First-principles data

monoclinic Pb2H4O2SSe (Pc) was studied in optB88-vdW (remark: doubtful: it includes the strain energy of another functional's geometry), where its E_form equals -0.33 eV atom⁻¹.